DFT results

Co2Pd (P-62m, No. 189), (10-10) facet, 3.9 Å thin film by DFT (PBEsol) -> surface energy σ 2.38 J/m2
La8As4PSe3 (R-3m), neutral As vacancy (site 1 of 2), 32-atom cell, from the pure elements by SCAN+rVV10 (remark: doubtful: it includes the strain energy of another functional's geometry) -> defect formation energy 4.25 eV
NbPd (C2/m, No. 12) by DFT-LDA -> calculated electronic band gap 0.00 eV
As4O2Se3S (Cm) by r2SCAN+rVV10 -> CBM effective mass 0.40 mₑ
Hf4Bi3Sb5 (Fmm2) by OFR2 -> mixing energy relative to HfSb2 and HfBi2 in the P4/nmm structure 2.158 meV/atom
TiNbFe4 (P-3m1, No. 164), (10-10) facet, 12.1 Å thin film by r2SCAN meta-GGA (remark: doubtful) -> near-Fermi-level density of states (DOS, window half-width ≈ 0.2 eV) 0.884 states/eV per atom, spin polarization P close to the Fermi level -7.66 %, maximum atom-resolved spin moment 2.745 μB
Mg4CuZn (I422, No. 97), (100) facet, 16.4 Å thin film by mBEEF (remark: doubtful: it includes the strain energy of another functional's geometry) -> surface energy σ 1.01 J/m2
terlinguaite (Hg2OCl), neutral missing mercury atom (5-fold site), periodic cell with 32 atoms by r2SCAN meta-GGA -> average outward relaxation of the first-neighbor shell around the defect 0.200 Å, maximum host-atom displacement Δr_max 0.810 Å
β-molybdenum monoboride (Cmcm, No. 63), (100) facet, 4.7 Å thin film by HSE06 hybrid DFT -> near-Fermi-level density of states (DOS, window half-width ≈ 0.2 eV) 0.562 states/eV per atom
AuAsS4 (P-1, No. 2), neutral missing gold atom (site 1 of 2), periodic cell with 36 atoms by DFT (PBEsol) -> calculated largest spacing between adjacent energy levels near the Fermi level 0.539 eV, calculated HOMO-LUMO energy gap ΔE_HL 0.328 eV
LaYRuCu (F-43m, No. 216) by r2SCAN meta-GGA -> atomic volume 21.6 Å³/atom
zinc-blende BeSe (F-43m), Pt substituting for Be, 1 in 27 by DFT (PBEsol) -> calculated largest spacing between adjacent energy levels near the Fermi level 1.377 eV, calculated HOMO-LUMO energy gap ΔE_HL 0.000 eV; vs experiment: undoped BeSe (F-43m): band gap = 4.2 eV
YPt2Cu (P4/mmm) by r2SCAN meta-GGA -> cell length a 4.124 Å, c 3.925 Å
Ca3SnSe4 (Pm-3m, No. 221) by DFT (PBEsol) -> heat of formation -1.65 eV/atom
SrCuMnGe2 (I-4m2), (100) surface, 8.4 Å film by r2SCAN meta-GGA -> near-Fermi-level density of states (DOS, window half-width ≈ 0.2 eV) 0.334 states/eV per atom, spin polarization P close to the Fermi level 50.29 %, maximum atom-resolved spin moment 3.932 μB
TaFeTe2 (P3m1), sheet, 2 layers by r2SCAN+rVV10 -> work function Φ 4.40 eV
Fe2Ir3Zn (P4/mmm) by DFT (PBEsol) -> near-Fermi-level density of states (DOS, window half-width ≈ 0.2 eV) 0.908 states/eV per atom, spin polarization P close to the Fermi level 2.64 %, maximum atom-resolved spin moment 1.760 μB
Y3InO (P6_3/mmc, No. 194), neutral missing indium atom, 30-atom supercell, elemental reference states by DFT (PBEsol) -> defect formation energy 4.07 eV
Ge7C (Pmm2, No. 25) by DFT-LDA -> near-Fermi-level density of states (DOS, window half-width ≈ 0.4 eV) 0.070 states/eV per atom
AuGa, thin film exposing the (10-10) face, roughly 10 Å in thickness, outermost Ga sites occupied by Si by r2SCAN meta-GGA -> work function Φ 4.74 eV
Pd4Cu (I4/mmm), (110) surface, 7.7 Å film by HSE06 hybrid DFT -> near-Fermi-level density of states (DOS, window half-width ≈ 0.2 eV) 0.680 states/eV per atom
Sb2SeTe2 (Pnma, No. 62), neutral selenium self-interstitial, 40-atom supercell, elemental reference states by DFT-LDA (remark: doubtful: it includes the strain energy of another functional's geometry) -> defect formation energy 0.41 eV
Ti2Ge (I4/mcm, No. 140), (101) facet, 15.6 Å thin film by HISS (remark: doubtful: it includes the strain energy of another functional's geometry) -> surface energy σ 2.07 J/m2
Na2Fe2OSe2 (I4/mmm, No. 139), (100) facet, 6.0 Å thin film by PBEsol+DMFT -> largest local d moment surviving at long times in the paramagnet 3.354 μB, largest unscreened (instantaneous) d-shell local moment 3.433 μB